Simulation summary

We ran r2SCAN+rVV10 on Mo_Ru in Ba3 O9 Ru2 Zr1 (P63/mmc) (1 of 4 replaced) and found that its spin polarisation near the Fermi level is -47.15 %, its net spin moment of the cell is 1.996 μB and its largest spin moment on one atom is 0.716 μB.

When La3 Ni1 Rh2 Sn3 (P-62m) is calculated with GGA-PBEsol, the elastic constant C33 is 158.6 GPa, the elastic constant C44 is 52.72 GPa, the Poisson's ratio (Hill average) is 0.312, the longitudinal speed of sound in a polycrystal is 4.256 km/s, the transverse speed of sound in a polycrystal is 2.224 km/s and the elastic Debye temperature is 264.9 K.